AMSET without the carriers' screening of phonons (r2SCAN's bands fitted to HSE06's, with spin-orbit coupling) run on Hf1 Sn1 Te3 [Fddd], temperature: 600, bands: hse06, carriers: holes, doping: 19 finished: μh (AMSET, 600 K) = 19 cm² V⁻¹ s⁻¹, μh (AMSET, 600 K, second-best axis) = 16 cm² V⁻¹ s⁻¹, ratio of POP to total scattering rate for holes in the pristine crystal at T = 600 K = 96 %, Fröhlich scattering rate for holes in the pristine material at 600 K = 154.1 per ps, μp from AMSET at 600 K and 10¹⁹ holes/cm³ = 18 cm² V⁻¹ s⁻¹, p-type conductivity at p = 10¹⁹ cm⁻³ and 600 K (AMSET) = 29 S/cm
AMSET without the carriers' screening of phonons (r2SCAN's bands fitted to HSE06's, with spin-orbit coupling) run on Cs2MgSnCl6 [Fm-3m], temperature: 600, bands: hse06, carriers: holes, doping: 19 finished: μh (AMSET, 600 K) = 1 cm² V⁻¹ s⁻¹, μh (AMSET, 600 K, second-best axis) = 1 cm² V⁻¹ s⁻¹, ratio of POP to total scattering rate for holes in the pristine crystal at T = 600 K = 89 %, Fröhlich scattering rate for holes in the pristine material at 600 K = 1546.5 per ps, μp from AMSET at 600 K and 10¹⁹ holes/cm³ = 1 cm² V⁻¹ s⁻¹, p-type conductivity at p = 10¹⁹ cm⁻³ and 600 K (AMSET) = 1 S/cm
AMSET without the carriers' screening of phonons (r2SCAN's bands fitted to HSE06's, with spin-orbit coupling) run on ordered CdSe1.5S0.5 [Pc] finished: μh (AMSET, 600 K) = 17 cm² V⁻¹ s⁻¹, (S²σ)_max for hole doping (AMSET, T = 600 K) = 18.9 μW/(cm K²), p-type Seebeck coefficient S (10¹⁹ cm⁻³, 600 K, AMSET) = 443 μV/K, figure of merit zT at 600 K and optimal hole doping, using an assumed value of κl = 0.73, μh (AMSET, 600 K, second-best axis) = 16 cm² V⁻¹ s⁻¹, Fröhlich scattering rate for holes in the pristine material at 600 K = 188.5 per ps
AMSET without the carriers' screening of phonons (r2SCAN's bands fitted to HSE06's, with spin-orbit coupling) run on Ag1 Au2 Cu1 Si2 Te8 Zn2 [P2] finished: μh (AMSET, 600 K) = 70 cm² V⁻¹ s⁻¹, (S²σ)_max for hole doping (AMSET, T = 600 K) = 17.2 μW/(cm K²), p-type Seebeck coefficient S (10¹⁹ cm⁻³, 600 K, AMSET) = 329 μV/K, figure of merit zT at 600 K and optimal hole doping, using an assumed value of κl = 0.70, μh (AMSET, 600 K, second-best axis) = 69 cm² V⁻¹ s⁻¹, Fröhlich scattering rate for holes in the pristine material at 600 K = 52.4 per ps